Compound  System  Theory  ²⁷Al quadrupolar coupling constant [MHz]  ∫(ρ↑ − ρ↓) dV over the atom's Voronoi cell [electrons]
theta-Al$_{2}$O$_{3}$  Mg substitutional on Al, charge +1, spin 1, on the Al site with 6 O at a mean 1.93 Å, about Cs symmetry, nucleus: Al with 4 O at 1.73 to 1.83 Å, 1.83 Å from the atom with the most spin, mean of 2 alike  r2SCAN on HSE06 geometries  8.81  -0.005